Simulation summary

formula; symmetry; system; functional; remark; result
copper; Fm-3m; randomly distributed substitutional S on Cu sites, 12.0 per 100 lattice sites; PBEsol; -; "typical dNN(S–S) 3.09 Å; typical nearest-neighbor distance from S to Cu 2.31 Å; typical dNN(Cu–Cu) 2.49 Å"
amorphous indium zinc oxide with an atomic In:Zn ratio of 5:1; -; "O atom (bonded to 3 In and 1 Zn; 3.29 Å from the defect) at interstitial H (charge +1; as a hydroxyl; nearest metals In at 2.6 Å, In at 2.7 Å, In at 2.8 Å, In at 2.9 Å and In at 3.0 Å)"; r2SCAN; "not checked against measurements; a learned potential made the glass; without the cell's charged background, about 0.2 eV higher per unit of positive charge; with the core hole its sign may differ"; "initial-state ΔBE(O 1s) vs. the O mean in the defect-free film 0.48 eV; O 1s binding energy shift in the initial-state approximation, relative to the same atom without the defect 0.09 eV"
CH3N(CH3)CHCH* dissociation to N(CH3)2* + C2H2* on NiAl(100)-Al; -; -; rev-vdW-DF2; -; "transition-state C–N bond length for the bond being broken 2.62 Å; imaginary frequency of the transition state (magnitude, rigid slab) 148 cm-1; q_Bader(ads) at the TS -2.45 e; zero-point vibrational energy correction to the forward reaction barrier -0.13 eV"
amorphous In-Ga-Zn-O (In:Ga:Zn = 1:3:6); -; metal with a share of the trapped electrons at an O vacancy (charge 0); HSE06 on r²SCAN geometries; "such values missed their lab check; a learned potential made the glass; some sites may ionize in a larger cell; some sites include a lasting rearrangement of the glass"; "mean absolute ⁶⁷Zn NQCC (C_Q) across 24 sites where that atom is Zn 22.0 MHz; minimum magnitude of the ⁶⁷Zn quadrupolar coupling constant C_Q over 24 sites where that atom is Zn 9.9 MHz; maximum absolute nuclear quadrupole coupling constant C_Q of zinc-67 among 24 sites where that atom is zinc 51.1 MHz; variability (1 SD) in the magnitude of the ⁶⁷Zn QCC (C_Q) across 24 Zn-occupied sites 10.3 MHz; mean absolute ⁷¹Ga NQCC (C_Q) across 31 sites where that atom is Ga 21.0 MHz; minimum absolute ⁷¹Ga quadrupolar coupling constant C_Q among 31 sites where that atom is Ga 5.7 MHz"
Si3N4(0001) (β phase, NH2: 6.0 nm⁻², NH: 6.0 nm⁻²); -; "O atom (in a molecule with no bond to the surface; bonded to C; one of 6 alike) of intact adsorbed dicobalt hexacarbonyl tert-butylacetylene, coverage 0.67 per nm²"; r²SCAN on r²SCAN+rVV10 geometries; less sure, as electrons probably drifted into a level that the hole pulls down; "final-state Bader charge of O, including the core-hole charge -0.70 e; core-hole-induced increase in the adsorbate's Bader electron count (overestimates CT) 0.07"
Mo(110) (clean); -; band of the symmetric Si-C stretch of CH3 bonded to Mo and Si (one mode per cell) at the reacting site before the step F* + SiMe3* → SiMe3F (earlier: SiMe3F dissociates at its bond to F), 1.1 nm² cell; r²SCAN+rVV10; such values missed their lab check in r2SCAN+rVV10; "harmonic frequency 592 cm-1; harmonic wavenumber after deuteration (H → D) 554 cm-1"
one Si atom on free-standing monolayer h-BN with a divacancy; -; -; HSE06-D3(BJ) on r²SCAN+rVV10 geometries; barely checked against measurements; adsorption energy at the most favorable site (isolated-atom reference, positive if exothermic) 9.57 eV
cleavage of CoCl2* into CoCl* and Cl* on CoAl(110) with Al/Co termination and 6.6 preadsorbed Cl per nm²; -; 0.91 nm² cell; optB88-vdW//rev-vdW-DF2; "the same calculation in rev-vdW-DF2 missed its lab check on clean surfaces' barriers; the saddle has no imaginary mode on a rigid slab"; "ETS − EIS, with the adsorbed reactant as initial state 0.53 eV; reverse barrier height, Eb,rev, from products at infinite separation on the surface 0.33 eV; TS energy vs. gas-phase reactant -1.48 eV"
(0001)-oriented α-quartz (SiO2) with surface fluorine at an areal density of 9.7 atoms/nm²; -; "etch step (*O)SiF3 + H2O(g) → *OH + SiF3(OH)(g) (H2O breaking the last Si-O back bond; once the site has reacted with 1 HF), 1.44 nm² cell"; r²SCAN+rVV10; this method missed its lab check on barriers; "forward barrier from the adsorbed state 1.11 eV; ETS (relative to separated reactants) 0.76 eV; activation energy of the reverse reaction starting from the adsorbed products 1.09 eV"
gas-phase dissociation CoCp(vtms) → Co(vtms) + Cp; -; vtms: vinyltrimethylsilane; PBE0-D3(BJ)//ωB97X-D3(BJ); "not checked against measurements; a ground state's spin is unsure"; bond dissociation energy (BDE) at 0 K 4.00 eV
pristine m-WO3(001) surface; -; band of the W-O stretch of O bonded to Hf and W (one mode per cell) at the reacting site after the step HfCl4 → HfCl3* + Cl*, 1.1 nm² cell; rev-vdW-DF2; "such values missed their lab check in r2SCAN+rVV10; the product may have lower forms"; harmonic frequency 779 cm-1
In-doped rocksalt ZnO with In on 12.5% of cation sites and charge-compensating cation vacancies on 6.25%; -; stress-free, one quasi-random Zn39In6O48 cell; r²SCAN+rVV10; the same calculation in HSE06 missed its lab check; calculated bandgap (counting any defect levels) 1.33 eV
an uncharged 180° domain wall in an NbOI2-type monolayer of NbOClBr (Cl and Br on alternate bridges, with the metals paired across Cl); -; started within a pair of chains, two walls per 2 cells; PBEsol; "not checked against measurements; the wall may be at a saddle, and functionals differ widely"; "domain wall energy (negative if stripe domains are favored) 1.01 meV/Å; peak polar displacement between the walls normalised to that of the uniformly polarised layer 0.95"
elementary step Al(C2H5)3* → Al(C2H5)2* + C2H5* on IrAl(110) (Al/Ir termination) precovered with 2.9 PF3 per nm²; -; 1.02 nm² cell; harmonic transition-state theory on rev-vdW-DF2; "this method missed its lab check on clean surfaces' barriers; the barrier may be far too high, as the path may not begin at the reactant's lowest pose; the saddle has no imaginary mode on a rigid slab; may be too fast, as any rise to the separated fragments isn't counted"; log10 of the probability of reaction per impinging gas molecule at 300 °C, provided the layer does not block it -0.8
gaseous PO(OH); -; name: hydroxooxophosphorus; binary-encounter-Bethe (BEB) theory on G0W0 levels//ωB97X-D3(BJ); this method missed its lab check; total electron ionization (EI) cross-section maximum 6.34 Å²
amorphous Hf2Si2O5N2; -; one Ar atom, at one cell's bottleneck, in a ring of 1 Hf, 5 Si, 4 N and 2 O atoms, centred 2.06 Å from the nearest atom of the undisturbed glass, closest contact Ar to O 2.43 Å; r²SCAN+rVV10; "not checked against measurements; a learned potential made the glass"; "Ea for permeation (highest transition state on the easiest route through the glass vs. the free gas) 3.06 eV; zero-point energy (ZPE) correction to the energy barrier for permeation 0.04 eV"
amorphous indium gallium oxide with an atomic In:Ga ratio of 1:5; -; "O atom (bonded to 1 In and 2 Ga; 3.94 Å from the defect) at interstitial H (charge +1; as a hydroxyl; nearest metals Ga at 2.4 Å, Ga at 2.5 Å, Ga at 2.6 Å, Ga at 3.0 Å and Ga at 3.4 Å)"; LAK on r²SCAN geometries; "such values missed their lab check; a learned potential made the glass"; ¹⁷O quadrupolar coupling constant C_Q 6.12 MHz
SiH4 adsorbate on the silicon-terminated (10-12) face of NbSi2 already covered by 13.7 additional silicon atoms per square nanometer; -; 1.53 nm² cell; rev-vdW-DF2; the layer has a lower arrangement that the search missed; "q_Bader(ads) -0.03 e; work function change upon adsorption, ΔΦ -0.04 eV; highest harmonic wavenumber of the adsorbate 2174 cm-1"
pristine AlN(10-10); -; "band of the antisymmetric deformation of CH3 bonded to N (mixed with the umbrella of CH3 bonded to N; 17 modes per cell) at the reacting site after the step Hf(NMe2)4 → Hf(NMe2)3* + NMe2*, 0.9 nm² cell"; r²SCAN+rVV10; the product may have lower forms; "ω_harm (lowest mode of the band) 1435 cm-1; maximum harmonic wavenumber among the band's modes 1516 cm-1; vibrational wavenumber (harmonic, probing field normal to the surface) 1497 cm-1; ω_harm (E ∥ surface) 1474 cm-1"
Ba,Nb-codoped polar orthorhombic ZrO2 (Pca2₁) with 6.25% Ba and 12.5% Nb on the cation sites; -; stress-free, one quasi-random Zr26Nb4Ba2O64 cell; HSE06; -; "average low-frequency dielectric constant at constant strain 31.0; static dielectric tensor component ε11 at fixed strain, with 1 along the long axis a 25.5; low-frequency dielectric constant along [010], clamped cell 34.9; static dielectric constant along the polar c axis at fixed strain 32.5"
amorphous In-Ga-Zn-O (In:Ga:Zn = 2:3:1); -; "O atom (neighbours Ga at 1.89 Å (which has 4 O), Zn at 2.02 Å (4 O), Zn at 2.04 Å (4 O), In at 2.13 Å (5 O); 2.64 Å from the defect) at an O vacancy (charge +2; the missing O was bonded to 2 In and 2 Ga; nearest metals Ga at 2.2 Å, In at 2.4 Å, In at 2.5 Å, Ga at 3.0 Å and Ga at 3.3 Å)"; r²SCAN ΔSCF; "not checked against measurements; a learned potential made the glass; without the cell's charged background, about 0.2 eV higher per unit of positive charge"; O 1s XPS binding energy shift vs. the mean over O atoms in the defect-free film 1.07 eV
H transfer from adsorbed HCOOH to adsorbed acac, giving Hacac* + HCOO*, on Rh(100); -; Hacac: acetylacetone (enol), acac: acetylacetonate; RPBE//rev-vdW-DF2; a lower minimum lies just before the saddle; ETS − EIS, with the reactants adsorbed separately as the initial state 0.02 eV
amorphous gallium zinc oxide with an atomic Ga:Zn ratio of 1:5; -; "O atom (bonded to 4 Zn; 3.16 Å from the defect) at an O vacancy holding two H (charge +2; as one H on metal and a hydroxyl; the missing O was bonded to 4 Zn; nearest metals Zn at 1.9 Å, Zn at 2.0 Å, Zn at 2.4 Å, Zn at 2.7 Å and Zn at 3.5 Å)"; LAK on r²SCAN geometries; "such values missed their lab check; a learned potential made the glass"; ¹⁷O quadrupolar coupling constant C_Q 1.97 MHz
nitrogen on the oxygen site near the interface of a-Al2O3 on a-InGa3Zn2O8; -; 1.8 Å into the amorphous Al2O3 from interface 1, at a site bonded to 2 Al + 1 Ga; TASK; "one site in one model; includes a wider rearrangement of the stack; the same calculation in HSE06 missed its lab check"; effective correlation energy U_eff at charge state +1 0.00 eV
zincblende indium phosphide; F-43m; gold atom occupying an indium lattice site, in its lowest form at each charge; r2SCAN; -; "V_rel (q = -1, EF = VBM) -8.5 Å3; relaxation volume of the defect with charge -1, electron chemical potential at the CBM -22.2 Å3; lower bound over defect orientations of the formation energy change per unit tensile biaxial strain in the (001) plane, charge -1, Fermi level at VBM -32 meV/%; maximum dE_f/dε over defect orientations for biaxial tensile strain in the (001) plane, q = -1, EF at the VBM 66 meV/%; minimum ∂E_form/∂ε over orientations, uniaxial tension along [110] with lateral relaxation, charge state -1, Fermi level at Ev -16 meV/%; max ∂E_form/∂ε for [110] uniaxial stress, tension positive, maximum taken over orientations, charge state q = -1, εF = VBM 33 meV/%"
amorphous In-Zn oxide (In:Zn = 1:2); -; Zn atom (bonded to 4 O at 1.90 to 2.05 Å), defect-free, quenched sample 5; r²SCAN with semicore states; "such values missed their lab check; a learned potential made the glass"; ⁶⁷Zn quadrupolar coupling constant C_Q 27.1 MHz
a bilayer of HfSSe (Se-Hf-S from the bottom) on HfSSe (S-Hf-Se from the bottom) in AbC AcB stacking; -; sites lettered from the bottom, anions in capitals; optB86b-vdW; not checked against measurements; "E_VBM − E_vac (top side) -5.777 eV; CBM energy referenced to the top-surface vacuum level -5.159 eV"
amorphous indium gallium oxide with an atomic In:Ga ratio of 2:1; -; "In atom (bonded to 6 O; 3.64 Å from the defect) at an O vacancy holding two H (charge 0; as two H on metals; the missing O was bonded to 2 In and 2 Ga; nearest metals Ga at 2.0 Å, Ga at 2.0 Å, In at 2.6 Å, In at 2.6 Å and Ga at 3.5 Å)"; LAK on r²SCAN geometries; "such values missed their lab check, which had only other elements; a learned potential made the glass"; ¹¹⁵In quadrupolar coupling constant C_Q 165 MHz
an O vacancy in a stack of monoclinic HfO2(010) between TiN(001) electrodes with 7.5 more O per nm²; -; 4.5 Å from the electrode's outer plane at interface 2, in the monoclinic HfO2, at a site bonded to 4 Hf, 9.4×10¹³ per cm²; r2SCAN; "one site in one model; includes a wider rearrangement of the stack; only its sign was checked against measurements"; change in the barrier to electrons at the gate electrode (positive when the effective work function goes up) -0.60 eV
InAs (F-43m) with Cl on 6.25% of the As sites (1.1×10²¹ cm⁻³); -; periodic array of neutral dopants, at the undoped r2SCAN+rVV10 lattice, site symmetry mm2, no spin-orbit coupling; r2SCAN; "not checked against measurements; the host is distorted throughout the cell; one dopant per cell can't show mixed charge states"; host-band free-carrier count per dopant 0.00
monoclinic polymorph of Hf0.5Zr0.5O2 (space group P21/c); -; clamped to the polar phase's (011) plane at +2% biaxial strain, in its own lowest orientation, one quasi-random Hf16Zr16O64 cell; LDA; not checked against measurements; energy relative to the polar orthorhombic Pca2_1 film 16.6 meV per formula unit
decomposition of SiHBr3* into SiBr3* and H* over Si/Ti-terminated TiSi2(131) in the C54 phase (lattice constants ordered a < b < c); -; -; RPBE//rev-vdW-DF2; it probably has a faster way to split; "ETS − EIS, with the adsorbed reactant as initial state 0.05 eV; TS energy vs. gas-phase reactant -0.12 eV"